DFT results

## regular Si-Si bond plus added hydrogen in the near-interface region of SiO₂-covered Si(001) (model 3), in the silicon, 1.6 Å away from interface 1
HSE06 hybrid DFT results
remark: one site in one model; the defect moves or rebonds away from this site; not checked against measurements
binding energy (positive if bound) relative to interstitial H 8.3 Å into the Si (Fermi level at the VBM of Si): 0.72 eV